1. Zr3In (P63/mmc): LDA density of states within about 0.2 eV of the Fermi level 0.923 states/eV per atom
2. LaNiCuZn (R3m): PBEsol resistivity times mean free path, ρλ (mean over directions) 11.58 10⁻¹⁶ Ω m², resistivity times mean free path, ρλ (in the basal plane) 9.530 10⁻¹⁶ Ω m², resistivity times mean free path, ρλ (along c) 20.32 10⁻¹⁶ Ω m², Poisson's ratio (Hill average) 0.330, longitudinal speed of sound in a polycrystal 4.126 km/s, transverse speed of sound in a polycrystal 2.078 km/s
3. chalcopyrite As2GeZn: PBEsol lowest optical phonon at the zone centre (negative if imaginary) 66.37 cm⁻¹
4. CuScO2 (C2/m): PBEsol (remark: doubtful: it relaxed to a cell whose proportions differ from the given one's by over 8%) elastic constant C44 18.80 GPa, highest zone-centre vibration of the computed cell 693.2 cm⁻¹, Poisson's ratio (Hill average) 0.359, longitudinal speed of sound in a polycrystal 6.737 km/s, transverse speed of sound in a polycrystal 3.160 km/s, elastic Debye temperature 455.0 K
5. In2RhY (Cmcm, orthorhombic): HSE06 volume 21.6 Å³ per atom
6. BiGa3In3P5 (Cm, monoclinic): PET-OMAD-S+D3(BJ) (machine-learned potential) volume 23.6 Å³ per atom
7. As6GaHf4Pb (I-42m, tetragonal): PET-OMat-S (machine-learned potential) elastic constant C44 30.12 GPa, Poisson's ratio (Hill average) 0.299, longitudinal speed of sound in a polycrystal 4.078 km/s, transverse speed of sound in a polycrystal 2.184 km/s, elastic Debye temperature 267.5 K
8. FeO2 (P42nm, tetragonal), +1.6% uniaxial strain along [100], other dimensions held: MACE-MPA-0+D3(BJ) (machine-learned potential) highest zone-centre vibration of the computed cell 482.1 cm⁻¹, energy relative to the unstrained cell 1.069 meV/atom, uniaxial stress, positive in tension 2.157 GPa
9. In2Ni (Fm-3m, cubic): PBEsol (remark: doubtful) density of states within about 0.4 eV of the Fermi level 0.408 states/eV per atom
10. CuGaMg2S4 (I-42m, tetragonal): HSE06 calculated smallest direct gap 2.990 eV
11. BiF6Tl (R-3, rhombohedral), -1.2% biaxial strain in the (10-10) plane: r²SCAN energy relative to the unstrained cell 0.488 meV/atom, mean in-plane stress, positive in tension -0.360 GPa
12. Pb4SnS3Se2 (Imm2), -3% biaxial strain in the (100) plane: r²SCAN longest distance from Se to its first shell of neighbours 3.079 Å, strain normal to the (100) plane 2.340 %